crystal	space group	theory	result
rhombohedral CrFe₃Mo₂	R3̄m, #166	r2SCAN	Cr quadrupolar coupling magnitude 3.00 MHz; highest nuclear quadrupole resonance frequency of chromium 1.50 MHz; V_zz(Fe) -3.84 ×10²¹ V/m²; asymmetry parameter η of the Fe EFG tensor 0.09
NbMoCo6	Pmm2	r2SCAN	Mo quadrupolar coupling magnitude 0.638 MHz; highest nuclear quadrupole resonance frequency of molybdenum 0.176 MHz
hexagonal AuMnZn	P6̄2m, #189	r2SCAN	Zn quadrupolar coupling magnitude 11.7 MHz; highest nuclear quadrupole resonance frequency of zinc 3.52 MHz
BaCa2Pd	Cmcm	r2SCAN	Ca quadrupolar coupling magnitude 0.870 MHz; highest nuclear quadrupole resonance frequency of calcium 0.181 MHz; V_zz(Pd) -5.95 ×10²¹ V/m²; asymmetry parameter η of the Pd EFG tensor 0.99; Pd quadrupolar coupling magnitude 95.0 MHz; highest nuclear quadrupole resonance frequency of palladium 25.2 MHz
tetragonal AuBiCa₄O	I4mm, #107	r2SCAN+rVV10	O quadrupolar coupling magnitude 1.12 MHz; highest nuclear quadrupole resonance frequency of oxygen 0.337 MHz
tetragonal AlAuV₂	P4/mmm, #123	r2SCAN	Al quadrupolar coupling magnitude 6.07 MHz; highest nuclear quadrupole resonance frequency of aluminum 1.82 MHz
orthorhombic ClCuF	Pmmn, #59	r2SCAN+U+rVV10	Cl quadrupolar coupling magnitude 28.0 MHz; highest nuclear quadrupole resonance frequency of chlorine 14.2 MHz; V_zz(F) 4.09 ×10²¹ V/m²; asymmetry parameter η of the F EFG tensor 0.43
orthorhombic CCr₂Mo	Cmcm, #63	r2SCAN	Cr quadrupolar coupling magnitude 5.93 MHz; highest nuclear quadrupole resonance frequency of chromium 3.06 MHz; V_zz(C) 0.71 ×10²¹ V/m²; asymmetry parameter η of the C EFG tensor 0.86
MgCo2Ga	P4/mmm	r2SCAN	Co quadrupolar coupling magnitude 15.5 MHz; highest nuclear quadrupole resonance frequency of cobalt 3.07 MHz; V_zz(Ga) 1.62 ×10²¹ V/m²; asymmetry parameter η of the Ga EFG tensor 0.82; Ga quadrupolar coupling magnitude 6.69 MHz; highest nuclear quadrupole resonance frequency of gallium 3.70 MHz
tetragonal Ba₂Ga₃Ge₄Pd	P4̄m2, #115	r2SCAN	Pd quadrupolar coupling magnitude 40.2 MHz; highest nuclear quadrupole resonance frequency of palladium 12.1 MHz
hexagonal As₂BaIn₂	P6₃/mmc, #194	r2SCAN+rVV10	In quadrupolar coupling magnitude 189 MHz; highest nuclear quadrupole resonance frequency of indium 31.5 MHz; V_zz(As) -8.36 ×10²¹ V/m²; asymmetry parameter η of the As EFG tensor 0.00; As quadrupolar coupling magnitude 62.9 MHz; highest nuclear quadrupole resonance frequency of arsenic 31.5 MHz
trigonal CrLaO₈P₂	P3̄, #147	r2SCAN+U	Cr quadrupolar coupling magnitude 5.01 MHz; highest nuclear quadrupole resonance frequency of chromium 2.51 MHz; V_zz(P) -0.74 ×10²¹ V/m²; asymmetry parameter η of the P EFG tensor 0.00
orthorhombic CoRh₂Sr₂	Immm, #71	r2SCAN	Co quadrupolar coupling magnitude 6.45 MHz; highest nuclear quadrupole resonance frequency of cobalt 1.28 MHz; V_zz(Rh) -5.93 ×10²¹ V/m²; asymmetry parameter η of the Rh EFG tensor 0.42
PtZnAl2	Cmcm	r2SCAN	Al quadrupolar coupling magnitude 5.55 MHz; highest nuclear quadrupole resonance frequency of aluminum 1.49 MHz
hexagonal B₆Ti₂V	P6/mmm, #191	r2SCAN	V quadrupolar coupling magnitude 3.46 MHz; highest nuclear quadrupole resonance frequency of vanadium 0.741 MHz; V_zz(B) 0.30 ×10²¹ V/m²; asymmetry parameter η of the B EFG tensor 0.95; B quadrupolar coupling magnitude 0.290 MHz; highest nuclear quadrupole resonance frequency of boron 0.166 MHz
ThCr2Si2-type SrPd2Sb2	I4/mmm	r2SCAN	Pd quadrupolar coupling magnitude 13.4 MHz; highest nuclear quadrupole resonance frequency of palladium 4.03 MHz; V_zz(Sb) 19.2 ×10²¹ V/m²; asymmetry parameter η of the Sb EFG tensor 0.00; Sb quadrupolar coupling magnitude 253 MHz; highest nuclear quadrupole resonance frequency of antimony 75.8 MHz
trigonal KO₆TaTe	P3̄1c, #163	r2SCAN	Ta quadrupolar coupling magnitude 1019 MHz; highest nuclear quadrupole resonance frequency of tantalum 218 MHz; V_zz(Te) 0.23 ×10²¹ V/m²; asymmetry parameter η of the Te EFG tensor 0.00; V_zz(O) 9.31 ×10²¹ V/m²; asymmetry parameter η of the O EFG tensor 0.17
monoclinic Cs₂Mg₂Te₃	C2/m, #12	r2SCAN+rVV10	Mg quadrupolar coupling magnitude 2.41 MHz; highest nuclear quadrupole resonance frequency of magnesium 0.665 MHz
tetragonal NbSbTi	I4/mmm, #139	r2SCAN	Nb quadrupolar coupling magnitude 77.5 MHz; highest nuclear quadrupole resonance frequency of niobium 12.9 MHz; V_zz(Sb) -2.56 ×10²¹ V/m²; asymmetry parameter η of the Sb EFG tensor 0.13; Sb quadrupolar coupling magnitude 33.6 MHz; highest nuclear quadrupole resonance frequency of antimony 10.0 MHz
monoclinic BiNbSe	C2/m, #12	r2SCAN	Nb quadrupolar coupling magnitude 20.2 MHz; highest nuclear quadrupole resonance frequency of niobium 3.36 MHz; V_zz(Se) 5.75 ×10²¹ V/m²; asymmetry parameter η of the Se EFG tensor 0.74
tetragonal BCoRu₂Zr	P4/mmm, #123	r2SCAN	Co quadrupolar coupling magnitude 45.3 MHz; highest nuclear quadrupole resonance frequency of cobalt 9.71 MHz; V_zz(Ru) -8.79 ×10²¹ V/m²; asymmetry parameter η of the Ru EFG tensor 0.84; Ru quadrupolar coupling magnitude 97.8 MHz; highest nuclear quadrupole resonance frequency of ruthenium 26.5 MHz
orthorhombic GaNiPt	Pnma, #62	r2SCAN	Ga quadrupolar coupling magnitude 17.8 MHz; highest nuclear quadrupole resonance frequency of gallium 8.93 MHz
monoclinic C₉H₁₂INO₃	P2₁, #4	r2SCAN+rVV10	I quadrupolar coupling magnitude 1756 MHz; highest nuclear quadrupole resonance frequency of iodine 526 MHz
triclinic Ba₂HO₂₂P₆V₃	P1̄, #2	r2SCAN+U	H quadrupolar coupling magnitude 0.038 MHz; highest nuclear quadrupole resonance frequency of hydrogen 0.037 MHz
tetragonal In₄PdPt₃Sr₂	P4̄m2, #115	r2SCAN	Pd quadrupolar coupling magnitude 129 MHz; highest nuclear quadrupole resonance frequency of palladium 38.6 MHz
LaTa2Fe9	R-3m	r2SCAN	Ta quadrupolar coupling magnitude 330 MHz; highest nuclear quadrupole resonance frequency of tantalum 70.7 MHz
tetragonal Au₆GaMn₂	P4₂/mnm, #136	r2SCAN	Ga quadrupolar coupling magnitude 11.2 MHz; highest nuclear quadrupole resonance frequency of gallium 5.92 MHz
Zr3N2S	P63/mmc	r2SCAN	S quadrupolar coupling magnitude 7.60 MHz; highest nuclear quadrupole resonance frequency of sulfur 3.80 MHz
monoclinic AsCCrNa₂O₇	P2₁/m, #11	r2SCAN+U	As quadrupolar coupling magnitude 18.7 MHz; highest nuclear quadrupole resonance frequency of arsenic 9.36 MHz
monoclinic AsH₄NO₂	P2₁/c, #14	r2SCAN+rVV10	As quadrupolar coupling magnitude 222 MHz; highest nuclear quadrupole resonance frequency of arsenic 114 MHz
tetragonal BGe₂V₅	I4/mcm, #140	r2SCAN	B quadrupolar coupling magnitude 1.13 MHz; highest nuclear quadrupole resonance frequency of boron 0.565 MHz
orthorhombic PdTh	Pnma, #62	r2SCAN	Pd quadrupolar coupling magnitude 115 MHz; highest nuclear quadrupole resonance frequency of palladium 34.3 MHz